compound, case, theory, remark, ΔBE(Ti 2p3/2) vs. the substrate peak [eV]
bare C54-phase TiSi₂(001), "surface Ti atom (bonded to 8 Si, and to Br of the adsorbate; 0.1 Å above the adsorbate-free surface's top heavy atom; one of 2 alike) beside intact adsorbed TiBr4, adsorbed at a surface density of 0.64 × 10¹⁴ per cm²", PBEsol ΔSCF on r²SCAN+rVV10 geometries, "its lab check passed, but had no case like this; the thin slab distorts; the surface is metastable, as it has a lower form; partly dissociated, with a bond stretched by over 18%", 0.65